Computed values

compound, space group, system, functional, remark, computed smallest direct gap [eV], experimental value
orthorhombic AlGaPAs, Pmc21, "(010) facet, 6.8 Å thick layer", HSE06@PBE, -, 2.034, -
2H-WTe2, P63/mmc, -, rev-vdW-DF2, -, 0.975, -
MoAsF, R3m, -, LAK, -, 1.729, -
hexagonal InGaSe2, P63mc, "2D sheet, 3-layer-thick film", HSE06@PBE, -, 1.444, -
rhombohedral GeBi2Te4, R-3m, -, PBE+rVV10L, -, 0.486, band gap = 0.18 eV
Zn3SeTe2, P3m1, -, HSE06@PBE, -, 1.413, -
4H-SnS2, -, "2D sheet, 1-layer slab", LDA, -, 1.665, "bulk SnS2 (CdI2 type, P-3m1): smallest direct gap = 2.88 eV (single crystal, forbidden direct transitions, optical absorption)"
Janus SnSSe, -, "2D sheet, 4-layer-thick film", PBE+D3(BJ), -, 0.833, -
orthorhombic SnGeSi4, Imm2, "(010) facet, 6.0 Å layer with hydrogen surface passivation", r²SCAN, -, 1.198, -
orthorhombic NaNO2, Imm2, "(100) facet, 8.9 Å thick layer", LAK, -, 2.858, bulk NaNO2 (Imm2): optical gap = 3.14 eV (293 K)
orthorhombic NaLiC2, Imm2, "(100) facet, 4.1 Å thick layer", HSE06@PBE, -, 5.020, -
AgCoO2, R-3m, "(11-20) surface, 5.7 Å film", GGA-PBEsol, doubtful: the gap is so narrow that the bands may be crossed or inverted, 0.182, -